Computed values

DFT-r2SCAN gives the recoil ejection of S from the surface of initially clean Cu(111) with 1.5 S atoms added per nm² (momentum imparted along the outward normal to the topmost atom, S, held to the surface by 3 S-Cu bonds, 0.66 nm² surface cell at 0 K) a mean length of its S-Cu bonds to the surface before the kick of 2.21 Å, a Bader partial charge on the recoil sulfur atom before it is kicked of -0.60 e and an average QTAIM charge of the Cu atoms directly bonded to it before the impulse of 0.12 e.